Calculated properties

RPBE gives Ta substituting for Si at the (113) twin boundary in C54 TiSi2 (one solute atom per 0.72 nm², with a the shortest axis and c the longest) (remark: not checked against measurements) a min E_seg vs. substitutional solute in bulk TiSi2 (E_seg < 0: segregation favored) of -1.85 eV.